We ran rev-vdW-DF2 with HSE06 band edges on H on O's site in ferroelectric LiNbO3 [R3c] (with the pure elements as reservoirs) (remark: not checked against measurements) and found that its energy of defect formation with the Fermi level at the gap centre is 2.21 eV and its energetically most favorable charge state, Fermi level halfway between VBM and CBM is 3 e.
We ran rev-vdW-DF2 + harmonic transition-state theory on subsurface O migration toward the (111) surface of Ir (the most weakly bound atom of an adsorbed layer of 5.2 O atoms/nm² (3 per cell), with the others left on the surface, from its most stable site up to 2.15 Å deep to that on the surface) (remark: not checked against measurements; rough, as the saddle is mainly a motion of other atoms) and found that its log₁₀[k(200 °C)/s⁻¹] is 10.2, its log₁₀[k(300 °C)/s⁻¹] is 10.7 and its log₁₀[k(400 °C)/s⁻¹] is 11.1.
When the aqueous cleavage of the Si-Ge bond of SiH(GeH3)F-GeH3 (a cluster model of SiGe) by water (3 further explicit waters, in pure water, associative path) is calculated with r²SCAN-D4/SMD//B3LYP-D4 (remark: this method missed its lab check; ωB97M-V's barriers for Ge and SiGe are far above those from measured etch rates), the ΔG‡ at 25 °C (maximum rise in G from the reactants or any prior minimum) is 68.7 kJ/mol and the log10 of the Eyring rate constant per bond (s⁻¹) in pure water at 25 °C is 0.8.
When F–P bond cleavage in adsorbed PF on Rh(211), leaving F* and P* is calculated with r²SCAN+rVV10//rev-vdW-DF2 (remark: the same calculation in rev-vdW-DF2 missed its lab check; the slab's lower magnetic state isn't used), the barrier height from the adsorbed reactant to the transition state is 0.98 eV.
When CHCC* on Mo(110) is calculated with rev-vdW-DF2 (remark: this method missed its lab check), the energy of formation from CH<sub>4</sub>(g) and H<sub>2</sub>(g) is 2.62 eV.
When the Ca–Mn pair (neutral atoms, isolated) (lowest electronic state found, spin-unrestricted) is calculated with scalar-relativistic Hartree-Fock (remark: unlike r2SCAN's), the net number of unpaired spins at a separation of 1.2 Å is 3, the net number of unpaired spins at a separation of 1.3 Å is 3, the net number of unpaired spins at a separation of 1.4 Å is 3, the net number of unpaired spins at a separation of 2 Å is 5, the net number of unpaired spins at a separation of 2.2 Å is 5 and the net number of unpaired spins at a separation of 2.6 Å is 7.
We ran rev-vdW-DF2 on H–N bond cleavage in adsorbed NH on Ru(10-11), leaving H* and N* (remark: this method missed its lab check) and found that its barrier height from the adsorbed reactant to the transition state is 1.23 eV.
We ran HSE06 on r²SCAN geometries on an In atom (neighbours O at 2.08, 2.10, 2.11, 2.23, 2.24 and 2.33 Å; nearest metal Ga at 2.96 Å; 3.99 Å from the defect) at an O vacancy holding one H (charge 0; as H on metal; the missing O was bonded to 3 Ga; nearest metals Ga at 1.6 Å, Ga at 1.9 Å, Ga at 2.3 Å, Ga at 3.4 Å and Ga at 3.6 Å) in indium gallium oxide (amorphous, 1 In per 5 Ga) (remark: not checked against measurements; a learned potential made the glass; this method's Ga and In couplings were 30 to 70% too small in two measured radicals; the isotropic part lacks core polarization; this form is never the stable one in HSE06) and found that its isotropic ¹¹⁵In HFCC is 26.9 MHz, its principal value of A(¹¹⁵In) with the smallest magnitude is 26.4 MHz, its principal hyperfine parameter A<sub>ii</sub> of ¹¹⁵In (second largest in magnitude) is 26.7 MHz and its largest-magnitude principal value of the ¹¹⁵In hyperfine tensor is 27.5 MHz.
We ran HSE06-D3(BJ)//r²SCAN+rVV10 on the reaction MoOF4 → MoOF3* + F* on amorphous TiO<sub>2</sub> with 4.1×10¹⁴ OH/cm² (1.46 nm² cell) (remark: not checked against measurements; one patch of a glass that a learned potential made) and found that its reaction energy with the products still adsorbed, referenced to the separated reactants is -1.24 eV.
We ran HSE06 ΔSCF on r²SCAN+rVV10 geometries on a surface O atom (bonded to H and Si, and to Hf of the adsorbate; donating an H bond to O; 0.1 Å above the adsorbate-free surface's top heavy atom; one of 2 alike) beside intact adsorbed HfCl4 on hydroxylated α-quartz SiO<sub>2</sub>(0001) (9.7 geminal OH/nm²) (coverage 0.70 per nm²) (remark: its lab check passed, but had no case like this) and found that its O 1s XPS peak position on a binding-energy scale zeroed at the adsorbate-free surface's vacuum level and calibrated with one measured line is 538.99 eV and its O 1s binding energy shift relative to the substrate peak is 1.00 eV.
When the gas-phase reaction Al(OiPr)3 + H2S → Al(OiPr)2(SH) + iPrOH is calculated with transition-state theory on ωB97M(2)//PBE0-D3(BJ) (remark: not checked against measurements; the saddle lies below the separated products; the reactants first form a complex; the barrier from the reactants' complex may be much higher), the log10 of the effective first-order rate constant in s⁻¹ for 100 Pa of coreactant at 200 °C is 4.0, the log10 of the effective first-order rate constant in s⁻¹ for 100 Pa of coreactant at 300 °C is 3.7 and the log10 of the effective first-order rate constant in s⁻¹ for 100 Pa of coreactant at 400 °C is 3.6.
We ran DFT-LDA on ZrO<sub>2</sub> in the tetragonal P42/nmc phase with 12.5% cerium substitution on the cation sublattice (clamped to the polar phase's (001) plane at +2% biaxial strain, in its own lowest orientation, one quasi-random Zr28Ce4O64 cell) (remark: not checked against measurements; the tetragonal cell is distorted, and is tetragonal only on average) and found that its ⟨ε<sub>∞</sub>⟩ is 5.53.
We ran DFT (r2SCAN) on an O atom (bonded to 3 Ga; 3.52 Å from the defect) at interstitial H (charge +1; as a hydroxyl; nearest metals Ga at 2.4 Å, Ga at 2.4 Å, Ga at 2.7 Å, Ga at 2.8 Å and Ga at 3.0 Å) in indium gallium oxide (amorphous, 1 In per 2 Ga) (remark: such values missed their lab check; a learned potential made the glass; includes a lasting rearrangement of the glass) and found that its ¹⁷O QCC (C_Q) is 6.05 MHz and its asymmetry parameter η of the electric field gradient tensor is 0.29.
When the gas-phase dissociative ionization e⁻ + PtMe → Pt + CH3⁺ + 2 e⁻ is calculated with B2GP-PLYP-D3(BJ)//ωB97X-D3(BJ) (remark: not checked against measurements; a ground state's spin is unsure), the thermodynamic threshold (T = 0 K) is 12.76 eV.
When a shorted capacitor of wurtzite Al0.67Sc0.33N (0001) between Ti-ended TiN(111) electrodes (8 cation planes thick, ordered alloy with zigzag chains of the rarer cation, rock-salt TiN strained to fit the film, abrupt single-domain model, with 1 N added for each outermost cation at its top interface, polarized toward the top interface, planes counted from the interface that the polarization points away from) is calculated with r²SCAN+rVV10 (remark: not checked against measurements; the electrode is strained by up to 5.6%), the average cation Bader charge in cation layer 7 is 2.23 e and the average cation Bader charge in cation layer 8 is 2.24 e.
When substitutional hydrogen on an oxygen site, H_O, in amorphous indium gallium zinc oxide (In:Ga:Zn = 2:1:3) (mean over sites) is calculated with DD-PBE0 (remark: a learned potential made the glass; not checked against measurements; in r2SCAN it would probably ionise first at some sites), the min. hopping barrier (single hop), H moving among metals, charge state +1 is 1.76 eV and the E<sub>a</sub>,min of the single hop from H on metal to hydroxyl, q = +1 is 1.32 eV.
When the first-order saddle point on the gas-phase potential energy surface for NH<sub>3</sub> + cyclo[CH<sub>2</sub>SiH<sub>2</sub>CH<sub>2</sub>SiH<sub>2</sub>] → CH<sub>3</sub>SiH<sub>2</sub>CH<sub>2</sub>SiH<sub>2</sub>NH<sub>2</sub> (singlet path; second reactant: a molecular model of a carbosilane ring of two Si; surface modeled: a low-k organosilicate) is calculated with ωB97X-D3(BJ), the imaginary frequency magnitude is 414 cm⁻¹ and the sum of Hirshfeld atomic charges Σq over the fragment from reactant 1 is 0.32 e.
We ran harmonic transition-state theory on optB88-vdW//rev-vdW-DF2 on the reaction Ni(cyclo[CCHCHCHCH])* → Ni* + cyclo[CCHCHCHCH]* on Ni/Si-terminated NiSi(111) (remark: the same calculation in rev-vdW-DF2 missed its lab check on barriers; the saddle is mainly another motion than the bond's breaking) and found that its log10 k<sub>fwd</sub> (s⁻¹) at 200 °C is 4.7, its log10 k<sub>fwd</sub> (s⁻¹) at 300 °C is 6.2, its log10 k<sub>fwd</sub> (s⁻¹) at 400 °C is 7.2 and its lg(k<sub>rev</sub>/s⁻¹) at 300 °C, site-normalised, unit coverages is 7.4.
When the gas-phase reaction PH2(NEtMe) → PH + HNEtMe is calculated with ωB97M(2)//PBE0-D3(BJ) (remark: not checked against measurements), the reaction enthalpy at 298 K is 210.0 kJ/mol.
We ran transition-state theory on HSE06-D3(BJ)//r²SCAN+rVV10 on the reaction HfCl4 → HfCl3* + Cl* on OH-terminated monoclinic HfO<sub>2</sub>(-111) (2.3 terminal and 2.3 bridging OH nm⁻²) (1.31 nm² cell, gas at 10 Pa) (remark: r2SCAN+rVV10 missed its lab check on sticking probabilities; a higher saddle may lie on the way; other bonds change too) and found that its log k (base 10, k in s⁻¹) for the surface reaction from the adsorbed state at 250 °C is 8.8.
We ran r²SCAN with semicore states on an O atom (bonded to 2 In and 1 Ga at 1.81 to 2.10 Å) in amorphous InGaZnO4 of low density (5.24 g/cm³) (defect-free, quenched sample 5) (remark: such values missed their lab check; a learned potential made the glass; the sign means little, as η is near 1) and found that its ¹⁷O QCC (C_Q) is -4.13 MHz.
When the Hf vacancy on Si-terminated C49 HfSi2(021) (ideal cut) is calculated with RPBE (remark: the same calculation in r2SCAN missed its lab check on pure metals' adatoms; its lowest form is Si vacancy plus Hf vacancy plus Si adatom; a lower path may exist; a lower form of the defect may exist; another, rearranged cut of this plane is lower; this ideal face wouldn't be stable in equilibrium), the migration barrier along [100] is 2.69 eV, the Q<sub>∥</sub> (E<sub>f</sub> + E<sub>m</sub>) for diffusion parallel to [100], stoichiometric crystal at 300 °C is 3.65 eV, the diffusion barrier along [100] measured from the lowest-energy metastable state on the pathway is 2.10 eV, the energy of the saddle point for diffusion in the [100] direction with respect to the unreconstructed defect is 2.45 eV, the migration energy E<sub>m</sub> for motion across [100] is 3.20 eV and the activation energy for diffusion perpendicular to [100] (formation + migration), stoichiometric crystal at 300 °C is 4.16 eV.
We ran DFT (PBEsol) on C [#227] (in biaxial tension in (100), equal strains in the plane, free along its normal) and found that its true stress averaged over the two in-plane directions at ε<sub>biax</sub> = 24% is 114.8 GPa, its true stress averaged over the two in-plane directions at ε<sub>biax</sub> = 26% is 115.3 GPa, its true stress averaged over the two in-plane directions at ε<sub>biax</sub> = 28% is 115.1 GPa, its true stress averaged over the two in-plane directions at ε<sub>biax</sub> = 30% is 114.3 GPa, its true stress averaged over the two in-plane directions at ε<sub>biax</sub> = 32% is 113.1 GPa and its true stress averaged over the two in-plane directions at ε<sub>biax</sub> = 34% is 111.5 GPa.
When Ga on Si's site at the stacking fault on (001) in Si<sub>2</sub>Ti [#70] (with a shift of 1/4[110], axes b < a < c) is calculated with DFT (r2SCAN) (remark: not checked against measurements), the E<sub>seg</sub> at the site nearest the fault plane, negative for binding is 0.007 eV and the ΔE<sub>seg</sub> (most favorable site near the fault, negative = segregation favored) is -0.023 eV.
We ran ωB97M-V/SMD//B3LYP-D4 on the aqueous Si(OSiH<sub>3</sub>)<sub>3</sub>-NHSiH<sub>3</sub> + HF reaction (Si–N cleavage, silicon oxynitride cluster model) (3 further explicit waters, etchant at 1 mol/L, associative path) (remark: this method missed its lab check; the change with temperature is unreliable; ωB97M-V's Si-N barriers are far below those from measured etch rates) and found that its ΔG‡ at 80 °C (maximum rise in G from the reactants or any prior minimum) is 69.6 kJ/mol and its log10 of the per-bond transition state theory rate in s⁻¹ at 80 °C in 1 M etchant is 2.6.
When the aqueous cleavage of the Si-O bond of Si(OH)3-OSi(OH)3 (a cluster model of SiO2) by water (helped by NH4⁺) (3 further explicit waters, etchant at 1 mol/L, associative path) is calculated with ωB97M-V/C-PCM//B3LYP-D4 (remark: this method missed its lab check), the Gibbs free energy of association of the separated reactants into the reactant complex at 25 °C is 6.2 kJ/mol, the free-energy difference at 25 °C (first intermediate, an adduct, minus separated reactants) is 63.4 kJ/mol, the G<sub>rel</sub> of intermediate 2 (adduct, 25 °C, reference: reactants at infinite separation) is 85.4 kJ/mol, the free energy of the third activated complex (H transfer) relative to the sum of the individual reactant free energies at 25 °C is 84.5 kJ/mol, the Gibbs free energy change for forming the third intermediate (adduct) from the isolated reactants at 25 °C is 75.6 kJ/mol and the G<sub>rel</sub> of the 4th TS (Si–O bond-breaking step, 25 °C, separated reactants as reference) is 75.1 kJ/mol.
When the gas-phase dissociative ionization e⁻ + GaMeCl2 → GaCl2 + CH3⁺ + 2 e⁻ is calculated with B2GP-PLYP-D3(BJ)//ωB97X-D3(BJ) (remark: not checked against measurements), the thermodynamic threshold (T = 0 K) is 12.95 eV.
When one impact of a neutral 25 eV Ar atom on structurally rearranged amorphous Si<sub>3</sub>N<sub>4</sub> surface bearing NH<sub>2</sub> and NH groups (incident along the normal, on a line that passes 1.12 Å from N 4.2 Å below the top and 0.41 Å from Si 5.2 Å below the top, slab at 0 K, at the moment of the greatest force on the projectile) is calculated with PBEsol on r²SCAN geometries (remark: not checked against measurements; one trajectory, not a mean; a learned potential made the glass), the potential energy change ΔE<sub>pot</sub> from the resting slab and far-off projectile is 7.72 eV.
We ran DFT (r2SCAN) on oxygen vacancy in amorphous mixed In–Zn oxide, metal ratio In:Zn = 1:5 (Fermi level at the conduction band minimum, against ½O2) (remark: a learned potential made the glass; not checked against measurements) and found that its sample-to-sample σ of the lowest-site formation energy plus long-range migration barrier, q = +2 is 0.20 eV.
When Hf substituting for Zr in free-standing monolayer 1T-ZrSe<sub>2</sub> is calculated with rev-vdW-DF2 (remark: a lower bound, as the guest's own compounds aren't counted; not checked against measurements), the formation energy of the neutral defect (Zr-rich, Hf from hcp Hf) is 0.07 eV and the formation energy of the neutral defect (Se-rich, Hf from hcp Hf) is -3.82 eV.
When the N<sub>O</sub> defect in m-O<sub>2</sub>Zr (threefold O site, charge -1, no free-carrier scattering, 1e20 defects/cm³, averaged over directions) is calculated with r²SCAN + T-matrix and Boltzmann transport (remark: this method missed its lab check on dopants that give free carriers; the defect's scattering is probably a little low; the host's anharmonic force constants fit less well than usual), the κ<sub>L</sub> (300 K, defect IFC perturbation only) is 10.5 W/(m·K).
We ran r²SCAN+rVV10 on an adatom of H on the S face on free-standing monolayer MoSSe (Janus 2H) (remark: not checked against measurements) and found that its binding energy of the free neutral atom to the sheet (positive if bound) is 0.83 eV.